First-principles data

formula & case & functional & remark & core-level Ga 2p3/2 binding energy (from the vacuum level of the adsorbate-free surface, calibrated to one measured line) [eV] \\
\hline
amorphous InGaZnO4 surface with OH at an areal density of 6.9 nm⁻² & surface Ga atom (bonded to 4 O, and to O of the adsorbate; 2.6 Å below the adsorbate-free surface's top heavy atom) beside intact adsorbed EtOH, areal coverage of 0.86 per square nanometer & HSE06 ΔSCF on r2SCAN+rVV10 geometries & its lab check passed, but had no case like this; one small patch, and a learned potential made the glass; the surface is metastable, as it has a lower form; its calibration, in a metal, may not carry over & 1122.38 \\